Compound & Symmetry & Theory & Result \\
\hline
AgV₄S₈ & C2/m & r2SCAN meta-GGA & mean Bader basin volume (Ag) 18.4 Å³; mean Bader basin volume (V) 8.9 Å³; mean Bader basin volume (S) 24.1 Å³ \\
SrFeNiP₂ & I4̄m2 & r2SCAN meta-GGA & log moment slope with log volume 0.91; hydrostatic bulk modulus 76.7 GPa \\